Q: What does LAK on r2SCAN geometries give for an O atom (neighbours Ga at 1.85 Å (which has 4 O), Ga at 1.86 Å (4 O), Zn at 1.90 Å (3 O); 2.54 Å from the defect) at interstitial H (charge 0; as H on metal; nearest metals Zn at 1.7 Å, In at 2.6 Å, In at 2.8 Å, In at 3.0 Å and Ga at 3.2 Å) in amorphous InGaZnO4 with a low mass density of 4.75 g cm⁻³ (remark: a learned potential made the glass; the structure isn't a minimum in HSE06; this form is never the stable one in HSE06)?
A: The net s spin on the atom (in its PAW sphere) is 0.003 electrons and the net p spin on the atom (in its PAW sphere) is 0.091 electrons.